## Ta2Nb2As5P3 (P1)
SevenNet-0 (machine-learned potential) results
aggregate shear-wave velocity VS: 2.289 km/s
Debye temperature (elastic): 294.3 K

## ScRhAu2 (P4/mmm)
SCAN results
E_form: -0.83 eV/atom